Simulation summary

Within PET-OMAD-S (machine-learned potential), marcasite-type FeSe2 (space group Pnnm) (+2% biaxial strain in the (010) plane) is found to have a strain energy of 11.52 meV per atom and an avg. in-plane stress (+ = tension) of 5.636 GPa.
Pb3SnSeTe3 (space group No. 123) ((001) in-plane biaxial strain of +2%) was studied in SCAN, where its strain energy equals 9.873 meV per atom and its avg. in-plane stress (+ = tension) equals 2.255 GPa.
PbO2 (space group No. 141) ((100) in-plane biaxial strain of +1.5%) was studied in DFT (r2SCAN), where its strain energy equals 4.366 meV per atom and its avg. in-plane stress (+ = tension) equals 2.808 GPa.
Within LAK, LiZrPtGa (space group No. 216) ((001) in-plane biaxial strain of +4.5%) is found to have a strain energy of 34.56 meV per atom and an avg. in-plane stress (+ = tension) of 7.311 GPa.
Mg3AlGaSe6 (space group No. 160) (uniaxially strained by +1.5% along [1-100]) was studied in r2SCAN+D3(BJ), where its strain energy equals 0.880 meV per atom and its uniaxial normal stress (compression negative) equals 0.778 GPa.
Within DFT (LDA), Sn3S4Se2 (space group C2/m) (-4.5% uniaxial strain along [010], other dimensions held) is found to have a strain energy of 20.81 meV per atom and a uniaxial normal stress (compression negative) of -6.913 GPa.
Ba2IrO4 (space group I4/mmm) (-1.5% uniaxial strain along [110], other dimensions held) was studied in MACE-MPA-0 (machine-learned potential), where its strain energy equals 1.902 meV per atom and its uniaxial normal stress (compression negative) equals -2.599 GPa.
Within PET-OMat-S (machine-learned potential), Mg2OS (space group No. 59) ((001) in-plane biaxial strain of +0.8%) is found to have a strain energy of 1.097 meV per atom and an avg. in-plane stress (+ = tension) of 1.525 GPa.
YScGe2O7 (space group C2) (-0.8% biaxial strain in the (001) plane) was studied in DFT (r2SCAN), where its strain energy equals 1.048 meV per atom and its avg. in-plane stress (+ = tension) equals -1.610 GPa.
Sr2SnI6 (space group No. 12) ((001) in-plane biaxial strain of +3%) was studied in PET-OMat-S+D3(BJ) (machine-learned potential), where its strain energy equals 5.148 meV per atom and its avg. in-plane stress (+ = tension) equals 0.587 GPa.
Within GFN1-xTB (tight binding), ordered AlP0.6As0.4 (space group No. 160) ((0001) in-plane biaxial strain of +2.4%) is found to have a strain energy of 10.62 meV per atom and an avg. in-plane stress (+ = tension) of 3.161 GPa.
Within rVV10, ZrW2S5Se (space group No. 8) ((001) in-plane biaxial strain of +0.75%) is found to have a strain energy of 0.808 meV per atom and an avg. in-plane stress (+ = tension) of 0.826 GPa.